Calculated properties

According to harmonic transition-state theory on r²SCAN+rVV10//rev-vdW-DF2, the dissociation of adsorbed HCHO into HCO* and H* on Ru(0001) bearing 1.3 2,4-dimethylpentadienyl per nm² (1.59 nm² cell, dmpd: 2,4-dimethylpentadienyl) (remark: the same calculation in rev-vdW-DF2 missed its lab check on clean surfaces' barriers) has a log10 of the forward rate constant in s⁻¹ (200 °C) of 11.8, a log10 of the forward rate constant in s⁻¹ (300 °C) of 12.1 and a log10 of the forward rate constant in s⁻¹ (400 °C) of 12.3. At the DFT-r2SCAN level, an O atom (bonded to 2 In and 2 Zn; 2.97 Å from the defect) at interstitial H (charge -1; as H on metal; nearest metals Zn at 1.6 Å, Zn at 1.9 Å, In at 2.0 Å, Zn at 2.2 Å and In at 3.4 Å) in amorphous In-Ga-Zn oxide (In:Ga:Zn = 5:1:6) (remark: such values missed their lab check; a learned potential made the glass; usually not the lowest form at this charge) shows a quadrupole coupling C_Q of ¹⁷O of 4.35 MHz and a field-gradient asymmetry η of 0.23. At the PBEsol on rescaled r²SCAN geometries level, the Ta_Nb + O_i defect complex in Nb (columbium) (Im-3m, no. 229) (2.24 Å pair in a 108-site cell, 4 host atoms common to both first shells, O–Nb coordination number 5) (remark: not checked against measurements) shows a binding energy (positive if they attract) of -0.063 eV. According to r²SCAN+rVV10, an unsupported w-ZnO(0001) film (P6_3mc, 10 cation layers) ((2×2) surface cell of 36 Å², F⁻ added to the positive face and H⁺ to the negative face, 2 of each) (remark: the same calculation in HSE06 missed its lab check; sensitive to the arrangement of H; the k-mesh can miss a band edge) has an ionisation energy (from the bulk band edge, polarization's positive face) of 7.14 eV and an ionisation energy (from the bulk band edge, polarization's negative face) of 4.66 eV.